Calculated properties

[DFT (r2SCAN)] Y2SiGe (space group Amm2), 3 + 3 superlattice: mean bond length at the Ge site for 2-fold coordination = 2.654 Å